Simulation summary

According to r²SCAN+rVV10, Fe6Ga2Al (space group C2/m) has a net magnetization of 1.69 Bohr magnetons per atom.
According to PBEsol, HoH2O2Cl (space group P21/m) has a net magnetization of 0.67 Bohr magnetons per atom.
According to r²SCAN, Zr2FePd (space group P4/mmm) has a net magnetization of 0.23 Bohr magnetons per atom.
According to optPBE-vdW, an isolated sheet of Ca2MnBr6 (space group C2/m) (1 layer) has a net magnetization of 0.56 Bohr magnetons per atom.
At the HSE06 level, the (010) surface of FeCo5Al6 (space group Cmmm) (6.0 Å film) shows a net magnetization of 0.73 Bohr magnetons per atom.
According to r²SCAN, ZrMoO4 (space group I41/amd) has a net magnetization of 0.33 Bohr magnetons per atom.
According to HSE06, the (001) surface of ScMnGe (space group P4/nmm) (13.4 Å film) has a net magnetization of 1.26 Bohr magnetons per atom.
According to PBEsol, the TiMnSb (010) surface (space group Pnma) (7.6 Å film) (remark: doubtful) has a net magnetization of 0.64 Bohr magnetons per atom.
According to r²SCAN, Ni3Fe (space group R-3m) has a net magnetization of 1.25 Bohr magnetons per atom. As measured, Ni3Fe (Cu3Au type, Pm-3m) has a saturation moment per atom of 1.2 μB (ordered, approximate).
At the rVV10 level, an isolated sheet of Zr3VSe8 (space group R-3m) (2 layers) shows a net magnetization of 0.09 Bohr magnetons per atom.
At the PBEsol+SOC level, the EuGa2Al2 (100) surface (space group I4/mmm) (4.2 Å film) shows a net magnetization of 1.45 Bohr magnetons per atom.
At the PBEsol level, an isolated sheet of ordered UO2Br0.75Cl0.25 shows a net magnetization of 0.25 Bohr magnetons per atom.
According to r²SCAN, a thin (110)-oriented layer of CV2 (about 7 Å thick, with Cr for the outermost V) (remark: doubtful) has a net magnetization of 0.33 Bohr magnetons per atom.
At the WC level, D019 MoCo3 shows a net magnetization of 0.19 Bohr magnetons per atom.
According to r²SCAN, CuTaVO6 (space group P1) (remark: not the ground state) has a net magnetization of 0.11 Bohr magnetons per atom.
According to rVV10, an isolated sheet of KOsOCl4 (space group C2/m) (2 layers) (remark: doubtful) has a net magnetization of 0.07 Bohr magnetons per atom.
At the PBEsol level, the Ca2Ru3O8 (110) surface (space group C2/m) (5.0 Å film) shows a net magnetization of 0.12 Bohr magnetons per atom.
According to HSE06, the (110) surface of MnAu2Ga (space group Fm-3m) (8.9 Å film) has a net magnetization of 1.14 Bohr magnetons per atom.
At the BEEF-vdW level, the Fe2Pd3Ni (100) surface (space group C2/m) (3.9 Å film) shows a net magnetization of 1.37 Bohr magnetons per atom.
According to BEEF-vdW, TiCoNi6 (space group P4/mmm) has a net magnetization of 0.44 Bohr magnetons per atom.
At the optB88-vdW level, the PdRuF6 (10-10) surface (space group R-3) (7.2 Å film) shows a net magnetization of 0.22 Bohr magnetons per atom.
According to PBEsol, Pd3NiZn2 (space group Cmmm) has a net magnetization of 0.05 Bohr magnetons per atom.
According to PBEsol, the VRuIrGa (110) surface (space group F-43m) (6.4 Å film) has a net magnetization of 0.00 Bohr magnetons per atom.
According to PBEsol, the (100) surface of SrFeB (space group P4/nmm) (3.7 Å film) (remark: doubtful) has a net magnetization of 0.07 Bohr magnetons per atom.